According to PBEsol+D3(BJ), ordered In₀.₇₅Ga₀.₂₅Se (P3m1) (remark: doubtful: the gap is so narrow that the bands may be inverted) has an orientationally averaged effective hole mass (harmonic average) of 0.091 m₀.

At the DFT-PBEsol level, Be3Zn3S4Se2 (Cm) (+1% uniaxial strain along [001], other dimensions held) shows an orientationally averaged effective hole mass (harmonic average) of 0.401 m₀.

According to DFT (LDA), ordered W₀.₅Mo₀.₅Se₂ (P6̄m2) (+1.5% isotropic strain within the (0001) plane) has an orientationally averaged effective hole mass (harmonic average) of 0.797 m₀, an E_strained − E_unstrained of 6.011 meV per atom and an average in-plane stress (tensile positive) of 3.380 GPa.

According to RPBE, a two-dimensional (2D) nanosheet of ordered Cd₀.₇₅Zn₀.₂₅I₂ has an orientationally averaged effective hole mass (harmonic average) of 0.532 m₀.

At the DFT (LDA) level, hafnium sulfide (HfS₃) (P2₁/m) (+4.5% isotropic strain within the (001) plane) shows an orientationally averaged effective hole mass (harmonic average) of 0.935 m₀, an E_strained − E_unstrained of 35.03 meV per atom and an average in-plane stress (tensile positive) of 6.271 GPa.

According to DFT (LDA), Ba2MgCl4I2 (I4/mmm) has an orientationally averaged effective hole mass (harmonic average) of 1.229 m₀.

According to SCAN, cubic SbRb₃ (Fm3̄m) has an orientationally averaged effective hole mass (harmonic average) of 0.954 m₀.

At the DFT-PBEsol level, strontium lead titanium oxide (SrPbTi₂O₆) (P4/mmm) (+2% isotropic strain within the (001) plane) (remark: doubtful) shows an orientationally averaged effective hole mass (harmonic average) of 1.633 m₀.

According to DFT-r2SCAN, ordered MoS₀.₅Se₁.₅ (P3m1) (uniaxial [0001] strain of +3.6%, laterally clamped) has an orientationally averaged effective hole mass (harmonic average) of 1.383 m₀.

According to GLLB-SC, MgZnSiO₄ (C2/m) (-2% [010] uniaxial strain) (remark: doubtful) has an orientationally averaged effective hole mass (harmonic average) of 1.738 m₀.

When unstrained CdS (wurtzite, P63mc) is measured, the hole mass is 0.8 m_e. According to DFT (LDA), cadmium sulfide (CdS) (P6₃mc) (under +1.2% shear between [112̄0] and [11̄00]) has an orientationally averaged effective hole mass (harmonic average) of 0.270 m₀.

According to DFT-PBEsol, Tl2ClI (Amm2) has an orientationally averaged effective hole mass (harmonic average) of 0.332 m₀.

At the DFT-PBEsol level, Si₂GeO₆ (C222) (-2% isotropic strain within the (010) plane) (remark: doubtful) shows an orientationally averaged effective hole mass (harmonic average) of 2.945 m₀.

At the DFT-PBE level, yttrium indium nitride (YIn₄N₅) (R3̄m) (remark: doubtful: the gap is so narrow that the bands may be inverted) shows an orientationally averaged effective hole mass (harmonic average) of 0.565 m₀.

According to PBE+D3(BJ), SiO2 (Pna21) (+3.6% uniaxial strain along [001], other dimensions held) has an orientationally averaged effective hole mass (harmonic average) of 2.801 m₀, an E_strained − E_unstrained of 3.344 meV per atom and an axial stress under uniaxial loading (tensile positive) of 2.386 GPa.

According to revPBE+D3, cadmium zinc telluride (CdZn₂Te₃) (C222₁) has an orientationally averaged effective hole mass (harmonic average) of 0.199 m₀, a polycrystalline shear modulus in the Voigt-Reuss-Hill approximation of 15.90 GPa, a Young's modulus (Voigt–Reuss–Hill average) of 42.90 GPa, a Poisson's ratio (Voigt–Reuss–Hill average) of 0.349 and a polycrystalline longitudinal elastic wave velocity v_l of 3.500 km/s.

According to SCAN, polar orthorhombic HfO₂ (Pca2₁) (+1.6% [010] uniaxial strain) has an orientationally averaged effective hole mass (harmonic average) of 1.825 m₀.

At the DFT (LDA) level, a two-dimensional (2D) nanosheet of cadmium iodide (CdI₂) (+1% in-plane biaxial strain) shows an orientationally averaged effective hole mass (harmonic average) of 0.859 m₀, an E_strained − E_unstrained of 1.256 meV per atom and a mean in-plane 2D stress (positive = tensile) of 0.389 N/m.

At the r²SCAN+D3(BJ) level, cadmium tin oxide (CdSnO₃) (R32) (+2.25% [11̄00] uniaxial strain) (remark: doubtful) shows an orientationally averaged effective hole mass (harmonic average) of 1.642 m₀.

In experiments on unstrained ZnS (phase not stated), the hole mass is 0.57 m_e (average weighted mass). At the DFT (LDA) level, 15R-ZnS (R3m) (-2% biaxial strain in the (0001) plane) shows an orientationally averaged effective hole mass (harmonic average) of 0.377 m₀.

At the DFT-PBE level, GeC₂O₆ (C222) (remark: doubtful) shows an orientationally averaged effective hole mass (harmonic average) of 2.385 m₀.

According to DFT-PBE, lead zinc telluride (PbZnTe₂) (P4̄m2) (remark: doubtful) has an orientationally averaged effective hole mass (harmonic average) of 0.376 m₀.

At the DFT-PBE level, NaHSn₂O₅ (Cm) (lattice parameters set to NaHZr₂O₅ values) (remark: doubtful: the gap is so narrow that the bands may be inverted) shows an orientationally averaged effective hole mass (harmonic average) of 0.628 m₀.

At the PBE+D3(BJ) level, ordered AlP₀.₆₂₅As₀.₃₇₅ (Pm) shows an orientationally averaged effective hole mass (harmonic average) of 0.374 m₀.